Calculated properties

formula, symmetry, case, method, remark, result
"CoSi2(111) (bare, Si-Co-Si termination)", -, "N atom (bonded to 2 C and Al, and to Si of the surface; one of 2 alike) of intact adsorbed Al(NMe2)3, adsorbed at a surface density of 0.91 × 10¹⁴ per cm²", r2SCAN ΔSCF on r2SCAN+rVV10 geometries, not checked against measurements, "core-level N 1s binding-energy shift (relative to N bonded to 2 C and Al in gaseous Al(NMe2)3, after adding the adsorbate-free surface's work function) 0.82 eV; initial-state part of the N 1s shift (relative to N bonded to 2 C and Al in gaseous Al(NMe2)3, after adding the adsorbate-free surface's work function) 3.21 eV; final-state (screening) part of the N 1s shift (relative to N bonded to 2 C and Al in gaseous Al(NMe2)3, after adding the adsorbate-free surface's work function) -2.39 eV"
amorphous ternary oxide containing gallium and zinc in a mole ratio of 1 to 1, -, "O atom (bonded to 2 Ga and 1 Zn; 3.07 Å from the defect) at interstitial H (charge -1; as H on metal; nearest metals Zn at 1.6 Å, Ga at 1.8 Å, Zn at 2.4 Å, Ga at 3.0 Å and Zn at 3.1 Å)", LAK on r2SCAN geometries, such values missed their lab check; a learned potential made the glass; usually not the lowest form at this charge, nuclear quadrupole coupling constant C_Q of ¹⁷O 5.06 MHz
gas-phase ion-pair formation e⁻ + Se(NHMe)(NEtMe) → Se(NEtMe)⁻ + NHMe⁺ (rearranged) + e⁻, -, -, ωB97M-V//ωB97X-D3(BJ), not checked against measurements, thermochemical threshold at 0 K 6.49 eV
"SiO2(0001) (α-quartz, 9.7 geminal SiOH/nm²)", -, "etch step (*O)SiF3 + H(g) → *O• + SiHF3(g) (H• breaking the last Si-O back bond, from the Si side; once the site has reacted with 1 HF), 1.44 nm² surface cell", r2SCAN+rVV10, so low a frequency is only rough, lower bound on the imaginary frequency of the transition state 105 cm⁻¹
W(110) (clean surface), -, "Zr atom (bonded to 4 N) of intact adsorbed Zr(NMe2)4, adsorbed at a surface density of 0.88 × 10¹⁴ per cm²", RPBE ΔSCF on r2SCAN+rVV10 geometries, "its lab check passed, but had no case like this; its calibration, in a metal, may not carry over; at best metastable, as a reacted form is lower; less sure for a transition metal in a compound", "binding energy of the Zr 3d5/2 photoemission line (zero at the Fermi level, calibrated using one measured line) 179.66 eV"
Ga2O3 in the amorphous state, -, "O atom (bonded to 3 Ga at 1.83 to 2.02 Å), no defects, quench #6", r2SCAN with semicore states, such values missed their lab check; a learned potential made the glass, nuclear quadrupole coupling constant C_Q of ¹⁷O 5.62 MHz
cubic Mo, "Im-3m, #229", "Ni_Mo-O_i pair, supercell: 108 sites, separation: 1.95 Å, shared host neighbors: none, Mo neighbors of O: 5", r2SCAN meta-GGA, "not checked against measurements; the interaction reaches far, so further shells and periodic images may matter", pair binding energy (positive when binding is favorable) 1.168 eV
polar orthorhombic (Pca21) Hf0.25Zr0.75O2 with Ti on 6.25% of the cation sites, -, "at zero stress, single quasirandom Zr23Hf7Ti2O64 supercell without domain walls, tensor axes: 1 long axis, 3 along P (P = 0 in fluorite)", HSE06 hybrid DFT, not checked against measurements, elastic stiffness constant C44 86 GPa; elastic stiffness constant C55 69 GPa; elastic stiffness constant C66 115 GPa
added Ba atom in a-Si2N2O, -, average of the lowest-energy sites of the cells, HSE06 on r2SCAN geometries, "not checked against measurements; a learned potential made the glass; the guest binds to a flaw of the glass in some cells; a charge between them is left out, as it didn't stay on the guest", charge-state transition level (2+/0) referenced to the VBM 2.37 eV
Si3H8 adsorbed on Si-terminated MnP-type RhSi(011) (axes b < a < c) precovered with 4.4 PF3 per nm², -, surface cell area 1.58 nm², r2SCAN+rVV10//rev-vdW-DF2, the same calculation in rev-vdW-DF2 missed its lab check on clean surfaces; it may split as it lands, adsorption energy ΔE_ads (exothermic negative) -0.42 eV
HfZrO4, Pc, "La on Zr's site next to Sr on Hf's site, polar orthorhombic phase, Hf and Zr in alternate (001) planes, charge 0, spin 1/2, about C1 symmetry", PBEsol on HSE06 geometries, the defect's images may have set the spin's place, total spin population on the Hf atoms -0.01 electrons; total spin population on the La atoms 0.01 electrons; total spin population on the O atoms 1.02 electrons; total spin population on the Sr atoms 0.00 electrons; total spin population on the Zr atoms -0.02 electrons
amorphous In-Ga-Zn oxide (In:Ga:Zn = 1:3:6), -, "Zn atom (bonded to 5 O at 2.01 to 2.19 Å), defect-free, quenched sample 5", LAK on r2SCAN geometries, such values missed their lab check; a learned potential made the glass, nuclear quadrupole coupling constant C_Q of ⁶⁷Zn 13.2 MHz
prereaction complex for the ligand exchange Nb(CH3)3Cl2(g) + SiH3N(CH3)2(g) → Nb(N(CH3)2)(CH3)2Cl2(g) + SiH3CH3(g), -, spin-zero state, PW6B95-D3(BJ)//ωB97X-D3(BJ), not checked against measurements, relative enthalpy at 298 K (vs. separated reactants) -12.2 kJ/mol
trigonal V2N, "P-31m, #162", Sn incorporated on the vanadium sublattice (Sn_V), optB86b-vdW on r2SCAN geometries, not checked against measurements, heat of solution of tin (references: bulk Sn and bulk V) 4.34 eV
amorphous In-Zn oxide (In:Zn = 1:2), -, "O atom (bonded to 2 In and 1 Zn; 2.80 Å from the defect) at an O vacancy with one H 2.6 Å away (charge -1; as H on metal; the missing O was bonded to 2 In and 1 Zn; the metals nearest to the vacant site are Zn at 1.7 Å, In at 1.7 Å, In at 1.9 Å, In at 3.2 Å and Zn at 3.7 Å)", HSE06 on r2SCAN geometries, "such values missed their lab check; a learned potential made the glass; metals trap two of the electrons, and in HSE06 such forms are almost never as stable as charge +1", nuclear quadrupole coupling constant C_Q of ¹⁷O 5.94 MHz
hydroxylated alpha-Al2O3 (0001) surface with 15.3 bridging OH groups per square nanometre, -, "reaction O-AlMe(OiPr)* + OH → O-Al(OH)(OiPr)* + Me (ligand's substitution by a radical; following O-H* + AlMe2(OiPr) → O-AlMe(OiPr)* + CH4; the grafted Al is bonded to one O and one OH of the surface), 1.37 nm² surface cell", ωB97M-V//r2SCAN+rVV10, not checked against measurements; no saddle was found, "maximum uphill energy along the full pathway through desorption, from any state to any later one 0.28 eV"
pristine InP(110), -, "reaction AsH2C(CH3)3(g) → AsHC(CH3)3* + H* (dissociative adsorption; AsHC(CH3)3 goes to the In atom and H to the P atom) at two top atoms that face each other across a trough (bare In and bare P), 1.47 nm² supercell", r2SCAN+rVV10, -, "outward dipole moment of the cell at the transition state relative to the unreacted surface 0.38 e Å; dipole change Δp along the outward normal, adsorbed products vs. surface before the step 0.13 e Å"
amorphous Ta2O5 with 4.7 OH per nm², -, "surface Ta atom (bonded to 6 O; 3.8 Å below the adsorbate-free surface's top heavy atom) beside intact adsorbed pyridine, coverage 0.79 per nm²", PBEsol ΔSCF on r2SCAN+rVV10 geometries, "its lab check passed, but had no case like this; one small patch, and a learned potential made the glass; the surface is metastable, as it has a lower form; less sure for a transition metal in a compound", ΔE_B(Ta 4f7/2) relative to the substrate line -0.03 eV
amorphous ternary oxide containing indium and gallium in a mole ratio of 1 to 5, -, "Ga atom (bonded to 4 O; 3.30 Å from the defect) at an O vacancy (charge 0; the missing O was bonded to 1 In and 2 Ga; nearest metals Ga at 1.6 Å, Ga at 2.1 Å, In at 2.2 Å, Ga at 3.0 Å and Ga at 3.3 Å)", LAK on r2SCAN geometries, such values missed their lab check; a learned potential made the glass, ⁷¹Ga quadrupolar coupling constant C_Q 17.2 MHz
clean m-ZrO2(-111), -, "C atom (bonded to N and 2 C; one of 2 alike) of intact adsorbed benzotriazole, adsorbed at a surface density of 0.75 × 10¹⁴ per cm²", HSE06 ΔSCF on r2SCAN+rVV10 geometries, "its lab check passed, but had no case like this", "E_B(C 1s) (adsorbate-free surface E_vac = 0, calibrated to one experimental line) 291.87 eV"
GaAlAs2 (P-4m2) with Si on 6.25% of the As sites (1.4×10²¹ cm⁻³), -, "ordered alloy, periodic array of neutral dopants, at the undoped r2SCAN lattice, no spin-orbit coupling", LAK on r2SCAN geometries, not checked against measurements, "energy of the VBM above the Fermi level for the undoped host at the same hole concentration, assuming rigid bands 0.285 eV; D(E_F) for rigid bands of the pure host at matched hole density 7.7e+21 per eV per cm³"
orthorhombic CaCuSn, "Imm2, #44", "r2SCAN-relaxed structure, a < c < b", DFT (PBEsol), -, average Fermi velocity 5.17 ×10⁵ m/s
cubic TaC, "Fm-3m, #225", "random distribution of Cu on the Ta sublattice, c = 12.0/100 per lattice site, or 24% relative to Ta sites only, static ions, directional average", r2SCAN + Kubo-Greenwood on PBEsol geometries, not fully relaxed, ρ_res 137 μΩ·cm; concentration-normalised residual resistivity of the defects 11 μΩ cm per % of sites
Ge, "Fd-3m, #227", "ordered alloy with Al substituting for 1 of 16 Ge atoms, F-43m Ge15Al cell, zero net charge, [111] tensile loading, transverse and shear stresses relaxed", RPBE, -, true stress in tension at 1% strain 1.03 GPa; true stress in tension at 2.5% strain 2.33 GPa; true stress in tension at 5% strain 4.76 GPa; true stress in tension at 7.5% strain 6.83 GPa; true stress in tension at 10% strain 8.65 GPa; true stress in tension at 12.5% strain 9.88 GPa
amorphous ternary oxide containing indium and zinc in a mole ratio of 1 to 3, -, "O atom (neighbours Zn at 1.92 Å (which has 4 O), Zn at 1.93 Å (4 O), In at 2.06 Å (5 O), Zn at 2.32 Å (4 O); 3.52 Å from the defect) at an O vacancy (charge +2; the missing O was bonded to 2 In and 1 Zn; nearest metals In at 2.4 Å, In at 2.4 Å, Zn at 2.7 Å, Zn at 3.0 Å and Zn at 3.4 Å), 1 eV broadening, energies calibrated against the measured ZnO peak", r2SCAN with half a core hole, not checked against measurements; a learned potential made the glass, maximum cross-section σ_max of the 1st of 3 O K-edge absorption peaks 0.98 Mb; O K-edge absorption cross section at the 2nd of 3 peaks 1.05 Mb; oxygen K-edge X-ray absorption cross section at peak 3 of 3 0.74 Mb
clean m-HfO2(001), -, "surface O atom (bonded to 2 Hf, and to Ga of the adsorbate; level with the adsorbate-free surface's top heavy atom) beside intact adsorbed GaEt3, adsorbed at a surface density of 0.95 × 10¹⁴ per cm²", PBEsol ΔSCF on r2SCAN+rVV10 geometries, "its lab check passed, but had no case like this; the surface is metastable, as it has a lower form", "E_B(O 1s) (adsorbate-free surface E_vac = 0, calibrated to one experimental line) 535.79 eV; ΔE_B(O 1s) relative to the substrate line -0.39 eV"
AlN, -, "defect pair of a N monovacancy and H at an interstitial site (V_N–H_i), -1 charge state, slightly distorted from Cs to C1 symmetry", HSE06 at r2SCAN's lattice, -, average distance between the defect H atom and 2 neighboring Al atoms 1.638 Å
homogeneous gas reaction in which GeH3CH2CH3 and Zn(C2H5)2 swap ligands to yield GeH2(CH2CH3)2 and ZnH(C2H5), -, -, transition-state theory with Eckart tunneling on ωB97M-V//ωB97X-D3(BJ), not checked against measurements, high-pressure-limit log₁₀(reaction efficiency per collision) at 100 °C -26.1; high-pressure-limit log₁₀(reaction efficiency per collision) at 200 °C -22.0; high-pressure-limit log₁₀(reaction efficiency per collision) at 300 °C -19.3; high-pressure-limit log₁₀(reaction efficiency per collision) at 400 °C -17.4
GaN, -, "defect pair of In incorporated on the Ga sublattice and a Ga monovacancy (In_Ga–V_Ga), charge -1, spin 1, about Cs symmetry, nucleus: Ga with 4 N at 1.92 to 1.95 Å, 1.93 Å from the atom with the most spin, mean of 2 alike", DD-PBE0 on HSE06 geometries, "the sign means little, as η is near 1", nuclear quadrupole coupling constant (NQCC) of gallium-69 -9.56 MHz
reaction HfH(NH2)(Cp)* → HfH(Cp)* + NH2* on Hf/N-terminated HfN(100), -, -, rev-vdW-DF2, this method missed its lab check, transition-state energy relative to the adsorbed reactant 1.29 eV
CH3 adsorbed on Si-terminated tetragonal MoSi2(112) precovered with 16.9 Si per nm², -, 1.24 nm² cell, rev-vdW-DF2, this method missed its lab check on clean surfaces; the surface itself rearranges; the layer rearranges into a lower form than its reference; the layer has a lower arrangement that the search missed, adsorption energy ΔE_ads (exothermic negative) -2.98 eV
amorphous In2O3, -, "In atom (bonded to 5 O at 2.04 to 2.23 Å), defect-free, quenched sample 5", r2SCAN with semicore states, "such values missed their lab check, which had only other elements; a learned potential made the glass", C_Q(¹¹⁵In) 256 MHz